V2WC3 (space group P-62c) by DFT-PBEsol -> formation energy from the elements -0.2 eV/atom
rhombohedral Tl3NS3 (space group R3m) by DFT-r2SCAN (remark: doubtful: it includes the strain energy of another functional's geometry) -> formation energy from the elements 0.0 eV/atom
rhombohedral intermetallic Ti3Ni4 (space group R-3), Cu_Ni defect (12-fold site), substituted fraction x = 1/16 by DFT-PBE (remark: doubtful: the average over energy may be far from the value at the Fermi level itself, and can even change the other way) -> density of electronic states g(E) within roughly 0.4 eV on either side of the Fermi level 0.925 states/eV per atom
Bi2Sb2STe5 (space group Cm) by PET-MAD-S 1.6 (machine-learned potential) -> lowest Γ-point phonon frequency excluding acoustic modes (imaginary reported as negative) -34.48 1/cm
trigonal W4Se7Te (space group P3m1), neutral V_Se defect (site 5 of 7), pure-element reservoirs, 36-atom supercell by DFT-PBE (remark: doubtful: it includes the strain energy of another functional's geometry) -> ΔEf 2.6 eV
monoclinic MgZn3O4 (magnesium zinc oxide) (space group Cm), (010) facet, 8.2 Å slab by SevenNet-0 (machine-learned potential) -> surface energy per unit area 1.0 J m⁻²
PtNi2 (space group P-3m1), Al substituting for Ni, 5.56% Al by DFT-PBEsol -> a-axis length 2.629 Å, lattice parameter c 6.184 Å, average bond length at the dopant site (12 nearest neighbors) 2.584 Å, change in average atomic volume 0.479 %
cubic In4SbAs3 (space group P-43m) by r²SCAN+D4 -> formation energy from the elements -0.3 eV/atom
SiGeN2O (space group P21), (100) surface, 19.3 Å film by HSE06@PBE -> VBM depth below vacuum 7.8 eV
rock-salt PbTe (space group Fm-3m), (110) surface, 9.3 Å film by DFT-PBE -> VBM depth below vacuum 4.8 eV; vs experiment: PbTe (Fm-3m): ionisation energy 5 eV (photoemission threshold)
rhombohedral HgZrS3 (mercury zirconium sulfide) (space group R-3c) by MACE-MPA-0 (machine-learned potential) -> mean atomic volume 23 Å3/atom
trigonal WSiC2 (11-20) surface (space group P3m1), 9.3 Å slab by DFT-PBEsol -> density of electronic states g(E) within roughly 0.2 eV on either side of the Fermi level 0.345 states/eV per atom